DFT results

1. β-Ga2O3, C–Fe defect pair (C_O–Fe_Ga), charge +1, spin 2, on the Ga site with 6 O at a mean 2.00 Å and the O site with 3 Ga at a mean 1.87 Å, about Cs symmetry, nucleus: Ga with 4 O at 1.83 to 1.86 Å, 3.35 Å from the atom with the most spin, mean of 2 alike: PBEsol on HSE06 geometries (remark: may be spin-contaminated) ⁶⁹Ga nuclear quadrupole coupling eQV_zz/h 16.7 MHz, ∫(ρ↑ − ρ↓) dV over the atom's Voronoi cell 0.009 electrons
2. amorphous indium-zinc oxide (2:1 In:Zn), Zn atom (bonded to 4 O; 2.73 Å from the defect) at an O vacancy (charge +2; the missing O was bonded to 2 In and 1 Zn; nearest metals Zn at 1.5 Å, In at 2.1 Å, Zn at 2.7 Å, In at 2.9 Å and Zn at 3.1 Å): HSE06 on r2SCAN geometries (remark: such values missed their lab check; a learned potential made the glass) C_Q (e²qQ/h) of ⁶⁷Zn -14.7 MHz
3. adsorbed RuF5 on Ru(0001) with preadsorbed O at 9.8 atoms/nm², 1.02 nm² cell: rev-vdW-DF2 (remark: this method missed its lab check on clean surfaces) ΔE_ads (negative for stable adsorption) -2.13 eV
4. bare α-Al2O3(0001), C atom (bonded to 3 H and B; C-B 1.62 Å) of intact adsorbed BMe3, coverage 0.73 per nm²: HSE06 ΔSCF on r2SCAN+rVV10 geometries (remark: not checked against measurements) core-level C 1s binding-energy shift (relative to C bonded to 3 H and B in gaseous BMe3) -1.41 eV
5. reaction SiH3N(CH3)2* → N(CH3)2* + SiH3* on Si-terminated tetragonal MoSi2(112) precovered with 3.6 (Cp) per nm², 1.65 nm² cell: RPBE//rev-vdW-DF2 (remark: the layer rearranges into a higher form than its reference, and a lower one may exist; the search may have missed a lower arrangement of the layer; the reactant is unbound in this method, so this means little) ETS − EIS, with the adsorbed reactant as initial state 2.53 eV
6. clean Cu(100) surface, band of the symmetric Si-C stretch of CH3 bonded to Si (one mode per cell) at the reacting site after the step SiMe3(NMe2) → SiMe3* + NMe2*, 1.0 nm² cell: GGA-PBEsol (remark: such values missed their lab check in r2SCAN+rVV10; the product may have lower forms) wave number (harmonic) 593 cm-1
7. the reaction Rh(EtCp)(chd)* → Rh(chd)* + (EtCp)* on Rh(100), chd: 1,3-cyclohexadiene: r2SCAN+rVV10//rev-vdW-DF2 (remark: this method puts whole depositions too far uphill) ΔrE for separately adsorbed species -3.12 eV
8. monoclinic HfO2 [P21/c], S on O's site next to Sr on Hf's site, charge -1, spin 1/2, on the O site with 3 Hf at a mean 2.08 Å, about C1 symmetry, nucleus: O with 4 Hf at 2.14 to 2.29 Å, 2.91 Å from the atom with the most spin: HSE (remark: this charge is never the stable one) ¹⁷O A_iso -6.28 MHz, A_dip(¹⁷O) (A∥ = A_iso + 2A_dip) -2.14 MHz, ¹⁷O CQ -1.02 MHz, asymmetry parameter of the electric-field-gradient (EFG) tensor 0.39, ∫(ρ↑ − ρ↓) dV over the atom's Voronoi cell 0.013 electrons, s-projected spin magnetization within the atom's PAW sphere 0.001 electrons